## Y2IrSi2 in P4/mbm, tetragonal
DFT (LDA) results
DOS within ~0.2 eV of E_F: 0.492 states/eV per atom

## MgPd5 in Cmmm, +1.2% biaxial strain in the (001) plane
AM05 results
DOS within ~0.2 eV of E_F: 1.035 states/eV per atom
E_strained − E_unstrained: 2.226 meV/atom
direction-averaged in-plane stress σ_ip (positive for tension): 1.691 GPa

## Hf4CO3 in Pm-3m, cubic
hybrid DFT (HSE06) results
DOS within ~0.2 eV of E_F: 0.341 states/eV per atom
VRH shear modulus G: 84.57 GPa
isotropic Young's modulus in the Voigt–Reuss–Hill (VRH) scheme: 226.1 GPa
elastic constant C11: 514.3 GPa
elastic constant C12: 88.70 GPa
elastic constant C44: 40.40 GPa

## YAu4In in Cmmm, orthorhombic
optB86b-vdW results
DOS within ~0.2 eV of E_F: 0.343 states/eV per atom

## CaLaRuNi in Amm2, orthorhombic
r²SCAN+rVV10 results
DOS within ~0.2 eV of E_F: 0.988 states/eV per atom
avg. Fermi velocity v_F: 2.193 10⁵ m/s

## Pb2GeSn in P3m1, trigonal, ε_biax = -2.4% in the (0001) plane
AM05 results
DOS within ~0.2 eV of E_F: 0.181 states/eV per atom
E_strained − E_unstrained: 9.883 meV/atom
direction-averaged in-plane stress σ_ip (positive for tension): -1.947 GPa

## CaRu2Zn2B in P4/mmm, tetragonal
AM05 results
DOS within ~0.2 eV of E_F: 0.663 states/eV per atom

## SnGe3 in P-4m2, -0.5% biaxial strain in the (001) plane
DFT (PBEsol) results
DOS within ~0.2 eV of E_F: 0.057 states/eV per atom
E_strained − E_unstrained: 0.449 meV/atom
direction-averaged in-plane stress σ_ip (positive for tension): -0.505 GPa

## LiZn2GaPb in I-4m2
DFT (PBEsol) results
DOS within ~0.2 eV of E_F: 0.340 states/eV per atom

## Mo2IrRh in P4/mmm, tetragonal, ε_biax = +2.4% in the (001) plane
r²SCAN-L results
DOS within ~0.2 eV of E_F: 0.548 states/eV per atom
avg. Fermi velocity v_F: 6.538 10⁵ m/s
E_strained − E_unstrained: 24.06 meV/atom
direction-averaged in-plane stress σ_ip (positive for tension): 11.23 GPa

## Pd5Cd in Cmmm, orthorhombic
DFT (LDA) results
DOS within ~0.2 eV of E_F: 1.168 states/eV per atom

## L10 VPt
DFT (PBEsol) results
DOS within ~0.2 eV of E_F: 0.697 states/eV per atom
avg. Fermi velocity v_F: 4.513 10⁵ m/s

## Hf5Mo in Cmmm, orthorhombic
hybrid DFT (HSE06) results
DOS within ~0.2 eV of E_F: 0.742 states/eV per atom

## MAX-phase Ti2AlN, ε_biax = -0.5% in the (0001) plane
DFT (r2SCAN) results
DOS within ~0.2 eV of E_F: 0.451 states/eV per atom
E_strained − E_unstrained: 0.747 meV/atom
direction-averaged in-plane stress σ_ip (positive for tension): -1.815 GPa

## H-phase Ti2AlC
rev-vdW-DF2 results
DOS within ~0.2 eV of E_F: 0.355 states/eV per atom

## NbRh5 in Cmmm, orthorhombic, ε_biax = +1.2% in the (001) plane
r²SCAN+SOC results
DOS within ~0.2 eV of E_F: 0.788 states/eV per atom
E_strained − E_unstrained: 5.517 meV/atom
direction-averaged in-plane stress σ_ip (positive for tension): 4.912 GPa

## MoSe2 in Pnnm, orthorhombic
WC results
DOS within ~0.2 eV of E_F: 0.453 states/eV per atom

## Nb2MnVPt4 in Cmmm, orthorhombic
DFT (r2SCAN) results
DOS within ~0.2 eV of E_F: 0.704 states/eV per atom
spin polarization ratio near the Fermi energy: -13.70 %
maximum atom-resolved spin moment: 3.648 Bohr magnetons

## In5N2P2As in R3m, rhombohedral, ε_biax = +1.6% in the (0001) plane
rev-vdW-DF2 results
DOS within ~0.2 eV of E_F: 0.088 states/eV per atom

## HfTiZnIn in P4mm, tetragonal, ε_biax = -1.2% in the (001) plane
DFT (r2SCAN) results
DOS within ~0.2 eV of E_F: 0.921 states/eV per atom
avg. Fermi velocity v_F: 2.818 10⁵ m/s
E_strained − E_unstrained: 2.260 meV/atom
direction-averaged in-plane stress σ_ip (positive for tension): -1.820 GPa

## TiRuCoGa in F-43m, cubic
DFT (LDA) results
DOS within ~0.2 eV of E_F: 0.133 states/eV per atom

## SrGa6 in P4/mmm, tetragonal
HSEsol results
DOS within ~0.2 eV of E_F: 0.272 states/eV per atom

## MnSnN2 in I-42d, tetragonal, with the lattice vectors of ZnSnN2
DFT (LDA) results
DOS within ~0.2 eV of E_F: 0.349 states/eV per atom
spin polarization ratio near the Fermi energy: 36.42 %
maximum atom-resolved spin moment: 4.070 Bohr magnetons

## RbNaGa2Si2 in P4mm, tetragonal
BEEF-vdW results
remark: doubtful
DOS within ~0.2 eV of E_F: 0.156 states/eV per atom